First-principles data

Crystal & Symmetry & System & Theory & Remark & ΔE$_f$ [eV] \\
\hline
Y$_8$As$_4$P$_3$S & R$\bar{3}$m, rhombohedral & neutral $\mathrm{As_{P}}$, 32-atom cell, from the pure elements & r2SCAN+SOC & doubtful: it includes the strain energy of another functional's geometry & 0.1 \\